{"compound": "ordered Sc₀.₄In₀.₆N", "space_group": "#160", "method": "PET-OMAD-S (machine-learned potential)", "remark": "without LO-TO splitting", "highest zone-center phonon frequency [cm-1]": 646}
{"compound": "W₃B₂", "space_group": "#127", "method": "PET-MAD-S 1.6 (machine-learned potential)", "remark": "without LO-TO splitting", "highest zone-center phonon frequency [cm-1]": 575}
{"compound": "Ti₅S₄", "space_group": "#87", "method": "PET-OMat-S (machine-learned potential)", "remark": "without LO-TO splitting", "highest zone-center phonon frequency [cm-1]": 365}
{"compound": "BaMgAu2Zn2", "space_group": "P-3m1", "method": "PET-OMAD-S (machine-learned potential)", "remark": "without LO-TO splitting", "highest zone-center phonon frequency [cm-1]": 215}